Calculated properties

## LuH3 (space group P-3c1)
vdW-DF-C09 results
remark: doubtful: it includes the strain energy of another functional's geometry
energy of formation: -0.75 eV/atom

## RuTa5 (space group Cmmm, No. 65)
PET-MAD-S 1.6 (machine-learned potential) results
energy of formation: -0.16 eV/atom